Computed values

transition state of the gas-phase protolysis Ni(dmap)2 + CH3OH → Ni(CH3O)(dmap) + Hdmap, triplet path; Hdmap: 1-dimethylamino-2-propanol, dmap: 1-dimethylamino-2-propoxide
functional: ωB97X-V
bond-breaking Ni···O distance: 2.09 angstrom
bond order (Mayer) of the Ni–O bond undergoing cleavage: 0.74
bond-breaking H···O distance: 1.20 angstrom
bond order (Mayer) of the H–O bond undergoing cleavage: 0.50
distance between the Ni and O atoms of the bond being made: 2.06 angstrom
Mayer's bond order for the nascent nickel-oxygen bond: 0.39